First-principles data

According to MACE-MPA-0+D3(BJ) (machine-learned potential), monoclinic Na3Li5S4 in Pm, monoclinic has an enthalpy of formation of -1.29 eV per atom. According to PET-OMAD-S (machine-learned potential), tetragonal Y3Ag2In in P4/mmm, tetragonal has an enthalpy of formation of -0.42 eV per atom. At the LDA level, monoclinic Sn3Ge3Se2S2Te2 in Cm, monoclinic (remark: doubtful: it includes the strain energy of another functional's geometry) shows an enthalpy of formation of -0.30 eV per atom. According to r2SCAN+D3(BJ)-ATM, hexagonal Mg2ScZn6 in P6/mmm, hexagonal has an enthalpy of formation of -0.19 eV per atom. At the PBEsol level, orthorhombic YZn2Al in Amm2, orthorhombic shows an enthalpy of formation of -0.40 eV per atom. At the r2SCAN level, cubic AgPtSb in F-43m, cubic shows an enthalpy of formation of -0.20 eV per atom. At the AM05 level, rhombohedral ScGaAl2N4 in R3m, rhombohedral (remark: doubtful: it includes the strain energy of another functional's geometry) shows an enthalpy of formation of -1.29 eV per atom. At the SevenNet-0 (machine-learned potential) level, trigonal Ba2CaH6 in P-3m1, trigonal shows an enthalpy of formation of -0.52 eV per atom. According to r2SCAN, orthorhombic Sr2Fe3O5 in Cmmm, orthorhombic has an enthalpy of formation of -2.00 eV per atom. At the HSE06 level, ScMo5 in Cmmm shows an enthalpy of formation of 0.05 eV per atom. At the WC level, Ba2SrMgS4 in Cmmm (remark: doubtful: it includes the strain energy of another functional's geometry) shows an enthalpy of formation of -1.82 eV per atom. At the LDA level, monoclinic RbNaCdO2 in C2/m, monoclinic shows an enthalpy of formation of -1.29 eV per atom.